DFT results

electron-impact dissociative attachment of LaO(OH) gas forming La(OH) and O⁻ by ωB97M-V//ωB97X-D3(BJ) (remark: not checked against measurements) => minimum energy thermochemically required for the reaction at 0 K 5.65 eV
gas-phase dissociative ionization e⁻ + ZnEt(NHMe) → ZnEt + NHMe⁺ (rearranged) + 2 e⁻ by CCSD(T)//ωB97X-D3(BJ) (remark: not checked against measurements) => minimum energy thermochemically required for the reaction at 0 K 9.31 eV
gas-phase dissociative ionization e⁻ + InH(NEtMe) → In(NEtMe)⁺ + H + 2 e⁻ by CCSD(T)//ωB97X-D3(BJ) (remark: not checked against measurements) => minimum energy thermochemically required for the reaction at 0 K 7.93 eV
gas-phase dissociative ionization e⁻ + AlMe3(OH2) → AlMe2(OH2) + CH3⁺ + 2 e⁻ by PBE0-D3(BJ)//ωB97X-D3(BJ) (remark: not checked against measurements) => minimum energy thermochemically required for the reaction at 0 K 13.50 eV
SiHFI + F⁺ + 2e⁻ channel in the electron ionization of gas-phase SiHF2I by PBE0-D3(BJ)//ωB97X-D3(BJ) (remark: not checked against measurements) => minimum energy thermochemically required for the reaction at 0 K 23.82 eV
gas-phase ion-pair process e⁻ + BCl2(OSiH3) → BCl2⁺ + SiH3O⁻ + e⁻ by r2SCAN-D4//ωB97X-D3(BJ) (remark: not checked against measurements) => minimum energy thermochemically required for the reaction at 0 K 10.45 eV
gas-phase EI fragmentation CHF2OCH3 + e⁻ → [CHF2O]⁺ (rearrangement ion) + CH3 + 2e⁻, parent molecule: difluoromethyl methyl ether by r2SCAN-D4//ωB97X-D3(BJ) => minimum energy thermochemically required for the reaction at 0 K 10.97 eV
the gas-phase dissociative ionization e⁻ + Si(OH)(OtBu) → Si(OtBu)⁺ + OH + 2 e⁻ by CCSD(T)//ωB97X-D3(BJ) (remark: not checked against measurements) => minimum energy thermochemically required for the reaction at 0 K 11.19 eV
the gas-phase dissociative ionization e⁻ + ZnMe(CH2tBu) → ZnMe + CH2tBu⁺ (rearranged) + 2 e⁻ by B2GP-PLYP-D3(BJ)//ωB97X-D3(BJ) (remark: not checked against measurements) => minimum energy thermochemically required for the reaction at 0 K 9.43 eV
gas-phase DEA reaction SnF2 + e⁻ → SnF⁻ + F by r2SCAN-D4//ωB97X-D3(BJ) (remark: not checked against measurements) => minimum energy thermochemically required for the reaction at 0 K 4.03 eV
gas-phase dissociative ionization e⁻ + LaCl2(NMe2) → LaCl2 + NMe2⁺ + 2 e⁻ by r2SCAN-D4//ωB97X-D3(BJ) (remark: not checked against measurements; a ground state's spin is unsure; the ion is taken intact, though it has a lower isomer) => minimum energy thermochemically required for the reaction at 0 K 12.09 eV
electron-impact dissociative attachment of WCl2Br gas forming WCl2 and Br⁻ by r2SCAN-D4//ωB97X-D3(BJ) (remark: not checked against measurements; a ground state's spin is unsure) => minimum energy thermochemically required for the reaction at 0 K 0.58 eV
gas-phase ion-pair formation e⁻ + SiEt(OMe)3 → Si(OMe)3⁺ + C2H5⁻ + e⁻ by ωB97M-V//ωB97X-D3(BJ) (remark: not checked against measurements) => minimum energy thermochemically required for the reaction at 0 K 10.24 eV
the gas-phase dissociative electron attachment e⁻ + Rh(PH3) → Rh⁻ + PH3 by PBE0-D3(BJ)//ωB97X-D3(BJ) (remark: not checked against measurements; an atom's spin-orbit lowering may be too small) => minimum energy thermochemically required for the reaction at 0 K 0.89 eV
gas-phase ion-pair formation e⁻ + SiH3(OtBu) → SiH2(OtBu)⁺ + H⁻ + e⁻ by B2GP-PLYP-D3(BJ)//ωB97X-D3(BJ) (remark: not checked against measurements) => minimum energy thermochemically required for the reaction at 0 K 9.89 eV
the gas-phase ion-pair formation e⁻ + n-C3F7OCF=CF2 → n-C3F7⁺ + CF2CFO⁻ + e⁻, parent molecule: perfluoro(propyl vinyl ether) by r2SCAN-D4//ωB97X-D3(BJ) (remark: not checked against measurements) => minimum energy thermochemically required for the reaction at 0 K 9.04 eV
the gas-phase dissociative ionization e⁻ + Zr(iPr)Cl3 → ZrCl3 + iPr⁺ + 2 e⁻ by PBE0-D3(BJ)//ωB97X-D3(BJ) (remark: not checked against measurements) => minimum energy thermochemically required for the reaction at 0 K 9.97 eV
GeHCl + H⁺ + 2e⁻ channel in the electron ionization of gas-phase GeH2Cl by B2GP-PLYP-D3(BJ)//ωB97X-D3(BJ) (remark: not checked against measurements) => minimum energy thermochemically required for the reaction at 0 K 15.44 eV
the gas-phase dissociative ionization e⁻ + GeCl3(OMe) → GeCl2(OMe) + Cl⁺ + 2 e⁻ by r2SCAN-D4//ωB97X-D3(BJ) (remark: not checked against measurements) => minimum energy thermochemically required for the reaction at 0 K 16.80 eV
dipolar dissociation (DD) channel e⁻ + POF → F⁻ + [PO]⁺ + e⁻ (gas phase) by ωB97M-V//ωB97X-D3(BJ) (remark: not checked against measurements) => minimum energy thermochemically required for the reaction at 0 K 10.64 eV
gas-phase dissociative ionization e⁻ + Zr(NMe2)(OH) → Zr(NMe2)⁺ (rearranged) + OH + 2 e⁻ by B2GP-PLYP-D3(BJ)//ωB97X-D3(BJ) (remark: not checked against measurements; a ground state's spin is unsure) => minimum energy thermochemically required for the reaction at 0 K 11.10 eV
electron-impact dissociative attachment of PtBr3 gas forming PtBr2 and Br⁻ by B2GP-PLYP-D3(BJ)//ωB97X-D3(BJ) (remark: not checked against measurements) => minimum energy thermochemically required for the reaction at 0 K -1.51 eV
gas-phase dissociative electron attachment e⁻ + SiH(NsBu2) → Si(NsBu2)⁻ + H by B2GP-PLYP-D3(BJ)//ωB97X-D3(BJ) (remark: not checked against measurements; a ground state's spin is unsure) => minimum energy thermochemically required for the reaction at 0 K 3.02 eV
I⁻ formation via the gas-phase ion-pair process SrI + e → I⁻ + Sr⁺ + e by PBE0-D3(BJ)//ωB97X-D3(BJ) (remark: not checked against measurements; the neutral has a lower form) => minimum energy thermochemically required for the reaction at 0 K 5.68 eV
the gas-phase dissociative electron attachment e⁻ + InH2Br → InH2⁻ + Br by CCSD(T)//ωB97X-D3(BJ) (remark: not checked against measurements) => minimum energy thermochemically required for the reaction at 0 K 2.25 eV
the gas-phase ion-pair formation e⁻ + AlCl2(OMe) → AlCl2⁻ + OCH3⁺ (rearranged) + e⁻ by PBE0-D3(BJ)//ωB97X-D3(BJ) (remark: not checked against measurements) => minimum energy thermochemically required for the reaction at 0 K 9.67 eV
gas-phase EI fragmentation FeBr(CO)2 + e⁻ → [Fe(CO)2]⁺ + Br + 2e⁻ by ωB97M-V//ωB97X-D3(BJ) (remark: not checked against measurements; a ground state's spin is unsure) => minimum energy thermochemically required for the reaction at 0 K 9.94 eV
gas-phase dissociative ionization e⁻ + ScMe2 → ScMe + CH3⁺ + 2 e⁻ by ωB97M-V//ωB97X-D3(BJ) (remark: not checked against measurements; spin-contaminated) => minimum energy thermochemically required for the reaction at 0 K 12.27 eV
O⁻ formation via the gas-phase ion-pair process YO + e → O⁻ + Y⁺ + e by r2SCAN-D4//ωB97X-D3(BJ) (remark: not checked against measurements; a ground state's spin is unsure) => minimum energy thermochemically required for the reaction at 0 K 12.04 eV
gas-phase dissociative ionization e⁻ + SnH3(OiPr) → SnH3 + OiPr⁺ (rearranged) + 2 e⁻ by r2SCAN-D4//ωB97X-D3(BJ) (remark: not checked against measurements) => minimum energy thermochemically required for the reaction at 0 K 8.79 eV
gas-phase DEA reaction MoF2Cl4 + e⁻ → MoF2Cl3⁻ + Cl by PBE0-D3(BJ)//ωB97X-D3(BJ) (remark: not checked against measurements) => minimum energy thermochemically required for the reaction at 0 K -2.40 eV
SH⁺ + Si(SH)2 + 2e⁻ fragmentation channel of gas-phase Si(SH)3 under electron impact by PBE0-D3(BJ)//ωB97X-D3(BJ) (remark: not checked against measurements) => minimum energy thermochemically required for the reaction at 0 K 12.45 eV